[HSEsol] CSiO4 (I41md), P substituting for O (1-fold site), 1 in 16: computed widest gap near the Fermi level = 2.126 eV, computed gap between filled and empty levels = 0.391 eV, net spin moment of the cell = 1 μB, largest spin moment on one atom = 0.268 μB
[r2SCAN] zinc-blende AlAs: highest zone-centre vibration of the computed cell = 393.7 cm⁻¹
[MACE-MPA-0 (machine-learned potential)] Hf4TiSnSi2O16 (P-4m2): bulk modulus = 202 GPa
[PET-OMat-S (machine-learned potential)] TaSiC2 (P6_3mc), (10-10) slab, 11.1 Å film: surface energy = 1.39 J/m²
[PET-OMAD-S (machine-learned potential)] Nb2Cd3Sb2P2 (Cmm2): formation energy = 0.05 eV per atom
[PBE+D3] rock-salt BaS, N(S), 25% N: net spin moment of the cell = 1 μB, largest spin moment on one atom = 0.332 μB
[PBE] MgCuCr4Se8 (F-43m): formation energy = -0.59 eV per atom
[PBEsol] Heusler MnNi2Sb (Fm-3m), (110) slab, 4.2 Å film: mean distance to the nearest neighbour = 2.487 Å, distance between the film's outermost nuclei = 2.560 Å, shortest distance between two atoms = 2.459 Å
[PBE] AgAl (R-3m), (11-20) slab, 10.4 Å film: density of states within about 0.2 eV of the Fermi level = 0.386 states/eV per atom
[optB88-vdW] cubic PdSe2, Au(Pd), 1 in 8: density of states within about 0.4 eV of the Fermi level = 0.560 states/eV per atom
[PBEsol] Ag5CuSn2 (Pm), Au(Ag) (site 2 of 5), under +0.8% of biaxial strain in the (001) plane (on the ordered crystal's own axes), 10% Au: lattice constant a = 5.074 Å, lattice constant b = 4.722 Å, lattice constant c = 5.874 Å, mean distance from the doped site to its 12 nearest neighbours = 2.922 Å, change in volume per atom = 0.082 %
[RPBE] rutile-type SiO2, (100) slab, 8.4 Å film: electron affinity = 4.15 eV [lab value: SiO2 (amorphous): electron affinity = 0.9 eV (300 K, approximate)]